r2SCAN meta-GGA run on CsCuHfS₃ (P2₁/m) finished: bulk modulus = 41 GPa
r2SCAN meta-GGA run on zirconium monogermanide (Cmcm) finished: bulk modulus = 131 GPa
r²SCAN+U run on Cu₅FeIn₆O₁₃ (P6̄m2) finished: bulk modulus = 149 GPa
r2SCAN meta-GGA run on Mn₂Ti (Cmcm) finished: bulk modulus = 52 GPa
r²SCAN+U run on Cr₂Ho₂O₇ (I4₁/a) finished: bulk modulus = 216 GPa
r2SCAN meta-GGA run on PbPd₃ (Pm3̄m) finished: bulk modulus = 146 GPa
r2SCAN meta-GGA run on Mn₂Pd₃ (I4/mmm) finished: bulk modulus = 147 GPa
r2SCAN meta-GGA run on Fe₂Mg₈O₁₁ (P1̄) finished: bulk modulus = 156 GPa